Li2Nb2Se3S (space group P3m1) by HSE06 (remark: without LO-TO splitting) => top optical phonon 424 cm⁻¹
iridium indium sulfide (IrInS) (space group Pmn21, No. 31) by PBEsol => theoretical smallest direct gap 0.756 eV
zirconium tantalum gallium carbide (ZrTa2GaC2) (space group P63mc, No. 186) by HSE06 (remark: doubtful: it includes the strain energy of another functional's geometry) => energy of formation -0.79 eV per atom
Hg-La-Cd compound Hg4LaCd (space group P4/mmm, No. 123) by r2SCAN => lowest optical phonon at the zone centre (negative if imaginary) 28.93 cm⁻¹
silver zinc indium sulfide (AgZnInS3) (space group Cm, No. 8) by evGW0@r²SCAN => theoretical smallest direct gap 1.641 eV
AgCuMgSnTe4 (space group I-4, No. 82), -2% uniaxial strain parallel to [001] by evGW0@r²SCAN => theoretical band gap 0.66 eV
CsRb2NbSe3Te (space group Cm), +2% uniaxial strain along [010] by HSE06 => lowest optical phonon at the zone centre (negative if imaginary) 24.17 cm⁻¹
ordered Sn2PbSe0.5Te2.5 (space group P3m1, No. 156) by LDA (remark: doubtful: it includes the strain energy of another functional's geometry) => energy of formation -0.35 eV per atom
ordered In0.5Al0.5S (space group I4/mcm, No. 140) by PBEsol => bulk modulus 40 GPa
ordered Hg0.5Zn0.5Se (space group Pmc21, No. 26) by PBEsol (remark: without LO-TO splitting) => top optical phonon 218 cm⁻¹
ordered LiIn0.5Ga0.5Te2 (space group I-42m, No. 121) by r²SCANh => theoretical band gap 1.71 eV
SiGe (space group P-3m1) by LDA (VWN) => theoretical band gap 0.00 eV [measured: Si0.5Ge0.5 (alloy, amorphous): optical gap = 1.43 eV (film, hydrogenated a-Si,Ge:H, about 50 at.% Ge, magnetron sputtered, Tauc plot)]